Calculated properties

r2SCAN run on zinc-blende SZn, chlorine replacing sulfur, charge +1 (remark: such values missed their lab check, which had only other elements) finished: initial-state Zn 2p core-level shift (CLS) in binding energy vs. pristine bulk, mean over 4 atoms 2.6 Å from the defect centre = 0.68 eV, initial-state S 2p core-level shift (CLS) in binding energy vs. pristine bulk, mean over 12 atoms 3.8 Å from the defect centre = 0.44 eV